Simulation summary

La2AuZnSi2 (P-6m2) by OFR2 -> density of states within about 0.2 eV of the Fermi level 0.795 states/eV per atom
Ca4AuSnN2 (Amm2, no. 38), (010) surface plane, 7.0 Å film by HSEsol -> density of states within about 0.2 eV of the Fermi level 0.253 states/eV per atom
ZrTa5Nb4 (P4/mmm, no. 123), (101) surface plane, 9.7 Å film by r2SCAN+SOC -> density of states within about 0.2 eV of the Fermi level 1.038 states/eV per atom
MgAgCu2 (I-4m2), (100) surface, 5.8 Å film by MGGAC -> density of states within about 0.2 eV of the Fermi level 0.349 states/eV per atom